Computed values

Crystal	Case	Functional	Remark	Result
initially bare diamond(100), with symmetric dimers (2×1), after adsorbing 7.9 HF per nm²	1.01 nm² cell	r²SCAN+rVV10	r2SCAN+rVV10's magnetism here may be an artefact	q_C from Bader analysis before modification, averaged over surface C that will bond to 1 added F -0.04 e; final-state mean Bader charge of surface carbon bonded to 1 added F 0.57 e; dbb(C–C), mean over intact back bonds, before modification, surface C bonded to 1 added F 1.469 angstrom; ⟨d(C–C)⟩ of the intact back bonds after modification for surface C bonded to 1 of the added F atoms 1.560 angstrom
a rearranged form of bare monoclinic ZrO2(001), after replacing 8.4 O per nm² by S	1.07 nm² cell	r²SCAN+rVV10	a rebuilt layer, which a real surface needn't reach	q_Zr from Bader analysis before modification, averaged over surface Zr that will bond to 2 added S 2.61 e; final-state mean Bader charge of surface zirconium bonded to 2 added S 2.45 e; average backbond length to O before the modification for surface Zr bound to 2 of the added S (intact backbonds only) 2.190 angstrom; dbb(Zr–O), mean over intact back bonds, after modification, surface Zr bonded to 2 added S 2.215 angstrom
F adsorbed on clean HfN(100), coverage 2.5 nm⁻²	0.81 nm² cell	r²SCAN+rVV10	-	q_Hf from Bader analysis before modification, averaged over surface Hf that will bond to 1 added F 2.04 e; final-state mean Bader charge of surface hafnium bonded to 1 added F 2.38 e; average backbond length to N before the modification for surface Hf bound to 1 of the added F (intact backbonds only) 2.238 angstrom; dbb(Hf–N), mean over intact back bonds, after modification, surface Hf bonded to 1 added F 2.293 angstrom
initially bare monoclinic HfO2(-111), after adsorbing 10.7 HBr per nm²	1.31 nm² cell	r²SCAN+rVV10	a rebuilt layer, which a real surface needn't reach	q_O from Bader analysis before modification, averaged over surface O that will bond to 2 added H -1.25 e; final-state mean Bader charge of surface oxygen bonded to 2 added H -1.26 e
initially bare a-InGaZnO4 with 12.0 HBr adsorbed per nm²	1.16 nm² cell	r²SCAN+rVV10	a rebuilt layer, which a real surface needn't reach; one patch of a glass that a learned potential made	q_Ga from Bader analysis before modification, averaged over surface Ga that will bond to 1 added Br 1.91 e; final-state mean Bader charge of surface gallium bonded to 1 added Br 1.86 e; average backbond length to O before the modification for surface Ga bound to 1 of the added Br (intact backbonds only) 1.874 angstrom; dbb(Ga–O), mean over intact back bonds, after modification, surface Ga bonded to 1 added Br 1.884 angstrom
O-precovered W(110) (θ_O = 0.5 ML, 2×1, threefold hollows) after Cl adsorption to a coverage of 14.2 nm⁻²	1.13 nm² cell	r²SCAN+rVV10	a rebuilt layer, which a real surface needn't reach	mean Bader charge of lifted surface W bonded to 4 Cl from the added atoms, before modification 0.51 e; post-modification mean Bader charge, lifted surface W bonded to 4 added Cl 2.21 e; mean length of the intact back bonds to O, W before the modification (lifted surface W bonded to 4 Cl of the added atoms) 2.487 Å; mean length of the intact back bonds to O, W after the modification (lifted surface W bonded to 4 Cl of the added atoms) 2.603 Å
Ge(111) with a full top-site H termination (one H per top Ge atom) after adsorbing 1.6 H per nm²	1.25 nm² cell	r²SCAN+rVV10	a rebuilt layer, which a real surface needn't reach	q_Ge from Bader analysis before modification, averaged over surface Ge that will bond to 1 added H 0.00 e; final-state mean Bader charge of surface germanium bonded to 1 added H 0.31 e; dbb(Ge–Ge), mean over intact back bonds, before modification, surface Ge bonded to 1 added H 2.444 angstrom; ⟨d(Ge–Ge)⟩ of the intact back bonds after modification for surface Ge bonded to 1 of the added H atoms 2.452 angstrom
GaN(0001), with OH on three in four of the top Ga atoms and H2O on the rest, after adsorbing 7.6 HCl per nm²	1.05 nm² cell	r²SCAN+rVV10	a rebuilt layer, which a real surface needn't reach; the polar slab has an unscreened field; the starting surface has a lower form	mean Bader charge of lifted surface Ga bonded to 2 Cl from the added atoms, before modification 1.74 e; post-modification mean Bader charge, lifted surface Ga bonded to 2 added Cl 1.94 e
O adsorbed on clean GaAs(110), coverage 4.4 nm⁻²	1.35 nm² cell	r²SCAN+rVV10	a rebuilt layer, which a real surface needn't reach	mean Bader charge of lifted surface As bonded to 2 O from the added atoms, before modification -0.63 e; post-modification mean Bader charge, lifted surface As bonded to 2 added O 1.56 e
β-Si3N4(10-10) terminated by 4.5 NH2 and 4.5 NH per nm², after substitution of 0.8 NH2 per nm² by F	1.32 nm² cell	r²SCAN+rVV10	-	q_Si from Bader analysis before modification, averaged over surface Si that will bond to 1 added F 3.21 e; final-state mean Bader charge of surface silicon bonded to 1 added F 3.25 e; average backbond length to N before the modification for surface Si bound to 1 of the added F (intact backbonds only) 1.733 angstrom; dbb(Si–N), mean over intact back bonds, after modification, surface Si bonded to 1 added F 1.710 angstrom
4H-SiC(11-20), clean before adsorbing 22.4 O nm⁻²	1.07 nm² cell	r²SCAN+rVV10	a lower structure may exist; a rebuilt layer, which a real surface needn't reach	mean Bader charge of lifted surface Si bonded to 4 O from the added atoms, before modification 2.76 e; post-modification mean Bader charge, lifted surface Si bonded to 4 added O 3.33 e
rearranged form of fluorinated α-Al2O3(1-102), with terminal F and bridging F, after adsorbing 3.3 HF per nm²	1.22 nm² cell	r²SCAN+rVV10	a rebuilt layer, which a real surface needn't reach	q_O from Bader analysis before modification, averaged over surface O that will bond to 1 added H -1.71 e; final-state mean Bader charge of surface oxygen bonded to 1 added H -1.50 e; average backbond length to Al before the modification for surface O bound to 1 of the added H (intact backbonds only) 1.767 angstrom; dbb(O–Al), mean over intact back bonds, after modification, surface O bonded to 1 added H 1.913 angstrom
initially bare cubic TaN(100), after replacing 2.6 N per nm² by 2 O each	0.77 nm² cell	r²SCAN+rVV10	a rebuilt layer, which a real surface needn't reach; r2SCAN+rVV10's magnetism here may be an artefact; the starting surface has a lower form	q_Ta from Bader analysis before modification, averaged over surface Ta that will bond to 1 added O 1.90 e; final-state mean Bader charge of surface tantalum bonded to 1 added O 2.21 e; average backbond length to N before the modification for surface Ta bound to 1 of the added O (intact backbonds only) 2.192 angstrom; dbb(Ta–N), mean over intact back bonds, after modification, surface Ta bonded to 1 added O 2.066 angstrom
initially bare rutile SnO2(110), after adsorbing 0.8 HF per nm²	1.29 nm² cell	r²SCAN+rVV10	sensitive to the slab's thickness	q_Sn from Bader analysis before modification, averaged over surface Sn that will bond to 1 added F 2.53 e; final-state mean Bader charge of surface tin bonded to 1 added F 2.64 e; average backbond length to O before the modification for surface Sn bound to 1 of the added F (intact backbonds only) 2.035 angstrom; dbb(Sn–O), mean over intact back bonds, after modification, surface Sn bonded to 1 added F 2.081 angstrom
1.7 HCl nm⁻² on initially bare hexagonal La2O3(0001)	1.20 nm² cell	r²SCAN+rVV10	-	q_La from Bader analysis before modification, averaged over surface La that will bond to 1 added Cl 2.09 e; final-state mean Bader charge of surface lanthanum bonded to 1 added Cl 2.10 e; average backbond length to O before the modification for surface La bound to 1 of the added Cl (intact backbonds only) 2.535 angstrom; dbb(La–O), mean over intact back bonds, after modification, surface La bonded to 1 added Cl 2.561 angstrom
I adsorbed on clean Rh(100), coverage 10.5 nm⁻²	1.15 nm² cell	r²SCAN+rVV10	a rebuilt layer, which a real surface needn't reach; its electronic state is in doubt; r2SCAN+rVV10's magnetism here may be an artefact	q_Rh from Bader analysis before modification, averaged over surface Rh that will bond to 2 added I -0.04 e; final-state mean Bader charge of surface rhodium bonded to 2 added I 0.01 e; dbb(Rh–Rh), mean over intact back bonds, before modification, surface Rh bonded to 2 added I 2.649 angstrom; ⟨d(Rh–Rh)⟩ of the intact back bonds after modification for surface Rh bonded to 2 of the added I atoms 2.671 angstrom